r²SCAN+rVV10 predicts that InMe3 adsorbed on θ-TaN(0001), with a full layer of NH in the places of the next N (1.12 intact molecules per nm²) (remark: an idealized termination) has a shortest nonbonded In···Ta distance between adsorbate In and surface Ta of 4.00 Å.